Simulation summary

* Cd$_{3}$Mg$_{2}$S$_{4}$Te (space group R3m, no. 160), (11$\bar{2}$0) slab, 4.2 Å slab: DFT-r2SCAN surface energy σ 0.37 J m⁻²
* BiO$_{2}$ (space group C2/c, no. 15), (001) slab, 6.6 Å slab: PBEsol+D3(BJ) (remark: doubtful: it includes the strain energy of another functional's geometry) surface energy σ 1.17 J m⁻²
* AlLa$_{3}$O (space group Cmcm, no. 63), (100) slab, 5.7 Å slab: DFT-r2SCAN surface energy σ 0.89 J m⁻²
* MoSrO$_{4}$ (space group Cmcm, no. 63), (100) slab, 11.4 Å slab: DFT-HSE06 surface energy σ 0.22 J m⁻²
* L21 AlFe$_{2}$Mn, (110) slab, 7.9 Å slab: PET-OMat-S (machine-learned potential) (remark: not the ground state) surface energy σ 2.36 J m⁻²
* AlGeP (space group P3m1, no. 156), (11$\bar{2}$0) slab, 9.8 Å slab: PET-OMAD-S+D3(BJ) (machine-learned potential) surface energy σ 1.30 J m⁻²
* BiKSTe (space group R3m, no. 160), (11$\bar{2}$0) slab, 4.3 Å slab: DFT-PBEsol surface energy σ 0.24 J m⁻²
* Ni$_{2}$Mo (space group Cmcm, no. 63), (001) slab, 10.4 Å slab: SevenNet-0 (machine-learned potential) surface energy σ 2.08 J m⁻²
* AlCuAg (space group I4mm, no. 107), (100) slab, 4.7 Å slab: EAM (force field) surface energy σ 1.27 J m⁻²
* La$_{6}$SbBi$_{5}$ (space group C2/m, no. 12), (010) slab, 13.9 Å slab: DFT-r2SCAN surface energy σ 0.93 J m⁻²
* Ti$_{3}$NbHfC$_{5}$ (space group I4mm, no. 107), (110) slab, 6.6 Å slab: SevenNet-0 (machine-learned potential) surface energy σ 1.73 J m⁻²
* Pt$_{3}$Rb$_{2}$S$_{4}$ (space group Fmmm, no. 69), (110) slab, 11.0 Å slab: optPBE-vdW (remark: doubtful: it includes the strain energy of another functional's geometry) surface energy σ 0.91 J m⁻²
* Al$_{2}$Ga$_{3}$NP$_{4}$ (space group Cm, no. 8), (010) slab, 3.7 Å slab: DFT (LDA) (remark: doubtful: it includes the strain energy of another functional's geometry) surface energy σ 0.79 J m⁻²
* PdAg$_{2}$O$_{2}$ (space group C2/m, no. 12), (110) slab, 5.6 Å slab: DFT-r2SCAN (remark: doubtful: the cells may differ in a second way, such as a distortion that only some of them made, so their differences needn't come from the stated change) surface energy σ 1.33 J m⁻²
* Ga2PSb (space group Cm), (010) surface, 10.2 Å film: DFT-HSE06 surface energy σ 0.58 J m⁻²
* RuMo$_{8}$ (space group I4/mmm, no. 139), (110) slab, 6.6 Å slab: DFT-r2SCAN surface energy σ 3.16 J m⁻²
* Te (space group P2$_{1}$2$_{1}$2$_{1}$, no. 19), (010) slab, 4.2 Å slab: WC (remark: doubtful: it includes the strain energy of another functional's geometry) surface energy σ 0.13 J m⁻²
* Sc4RhCu2Ga (space group R-3m), (10-10) surface, 5.3 Å film: DFT-PBEsol surface energy σ 1.64 J m⁻²
* V$_{2}$Mg$_{3}$O$_{8}$ (space group R$\bar{3}$m, no. 166), (0001) slab, 9.1 Å slab: HSEsol (remark: doubtful: it includes the strain energy of another functional's geometry) surface energy σ 1.68 J m⁻²
* Ga$_{2}$Cu$_{2}$Y (space group P4/nmm, no. 129), (100) slab, 6.1 Å slab: DFT-PBEsol surface energy σ 1.50 J m⁻²
* Hf$_{3}$BSe$_{3}$ (space group P2$_{1}$/m, no. 11), (010) slab, 8.9 Å slab: DFT-HSE06 (remark: doubtful: it includes the strain energy of another functional's geometry) surface energy σ 1.40 J m⁻²
* Hf4NbZn5 (space group P4/mmm), (101) surface, 13.0 Å film: optB88-vdW (remark: doubtful: it includes the strain energy of another functional's geometry) surface energy σ 1.91 J m⁻²
* Rh$_{6}$Ti$_{2}$B (space group Fm$\bar{3}$m, no. 225), (111) slab, 9.0 Å slab: DFT-HSE06 (remark: doubtful: it includes the strain energy of another functional's geometry) surface energy σ 2.51 J m⁻²
* AuV$_{5}$ (space group Cmmm, no. 65), (100) slab, 4.4 Å slab: r2SCAN+SOC (remark: doubtful: it includes the strain energy of another functional's geometry) surface energy σ 2.42 J m⁻²